Calculated properties

DFT (LDA) predicts that GaCa3O (space group Pm-3m) has an average volume per atom of 20.3 A^3/atom.